Simulation summary

| Crystal | Space group | Case | Method | Electronic DOS in a window of about ±0.4 eV centered on the Fermi energy [states/eV per atom] |
|---|---|---|---|---|
| MgNi4Ti | F-43m | point defect Au_Ni, 1 out of 16 | HSE06 hybrid DFT | 0.553 |